| compound | symmetry | system | method | remark | result |
|---|---|---|---|---|---|
| Co_4 cluster supported on a MoSe$_{2}$ monolayer | - | - | r2SCAN+rVV10 | this method missed its lab check; reactions weren't searched for, so a lower one may exist | energy of a form that breaks surface bonds, relative to the lowest intact form -2.73 eV |
| gaseous BF3(OMe2) | - | name: (dimethyl ether)trifluoroboron | binary-encounter-Bethe (BEB) theory on Hartree-Fock orbitals with an ωB97M-V threshold | not checked against measurements | total electron-impact ionization cross section at 15 eV 0.178 Å²; total electron-impact ionization cross section at 20 eV 1.37 Å²; total electron-impact ionization cross section at 30 eV 4.76 Å²; total electron-impact ionization cross section at 50 eV 8.51 Å²; total electron-impact ionization cross section at 70 eV 10.0 Å²; total electron-impact ionization cross section at 100 eV 10.6 Å² |
| pre-reactive complex in the gas-phase reaction of MoOCl$_{4}$ with Si(NH$_{2}$)(OSiH$_{3}$)$_{3}$ to form MoO(NHSi(OSiH$_{3}$)$_{3}$)Cl$_{3}$ and HCl | - | singlet; second reactant: a molecular model of an amino group on oxide; surface modeled: silicon oxynitride | ωB97X-D3(BJ) | - | H-Cl distance (bond that the reaction forms) 2.77 Å; H-Cl Mayer bond order (bond that the reaction forms) 0.00 |
| YNi2Si2 | I4/mmm | r2SCAN structure | PBEsol + Boltzmann transport with a constant mean free path | not checked against measurements | transverse orbital magnetoresistance Δρ/ρ (averaged over three axes, with field times mean free path at 100 T nm) 0.84 %; transverse orbital magnetoresistance Δρ/ρ (averaged over three axes, with field times mean free path at 1000 T nm) 22 %; longitudinal orbital magnetoresistance Δρ/ρ (averaged over three axes, with field times mean free path at 100 T nm) 0.42 %; longitudinal orbital magnetoresistance Δρ/ρ (averaged over three axes, with field times mean free path at 1000 T nm) 10 % |
| O-site vacancy in amorphous quaternary In–Ga–Zn–O, In:Ga:Zn = 3:1:2 | - | Δμ = 0 relative to ½O$_{2}$, E$_{F}$ = CBM, sample 1 with 168 atoms | HSE06 (relaxed in HSE06) | a learned potential made the glass; not checked against measurements; corrected for the glass's own relaxation | formation energy at the most stable site (charge +2) 1.17 eV |
| the aqueous conversion of [WO2(C3H3O4)(OH)(H2O)] (distorted octahedral, singlet, ligand bound by 2 carboxyl O, protonated at carboxyl O) to [WO2(C3H3O4)(OH)(H2O)] (octahedral, singlet, ligand bound by 2 carboxyl O, protonated at carboxyl O) | - | ligand, in any protonation state: malonate | r2SCAN-D4/SMD//B3LYP-D4 with no outer waters | not checked against measurements | standard Gibbs energy change at 25 °C 10.8 kJ/mol |
| reaction Ru(tmm)(CO)3(g) + 5/2 HCHO(g) → Ru(s) + 2 C2H4(g) + 11/2 CO(g) + 3/2 H2(g) | - | tmm: trimethylenemethane | ωB97M-V with measured sublimation enthalpies | this method missed its lab check | reaction enthalpy at 298 K 1.22 eV |
| otherwise H-terminated Si(111) | - | band of the antisymmetric Ge-H stretch of GeH3 bonded to Si (2 modes per cell) at the reacting site after the step GeH4(g) → GeH3* + H* (at two neighbouring top atoms (bare Si and bare Si)), 1.2 nm² per periodic cell | PBEsol | not checked against measurements; the product may have lower forms; rough, from few k-points | infrared intensity (per cell, summed over both in-plane directions) 220 km/mol |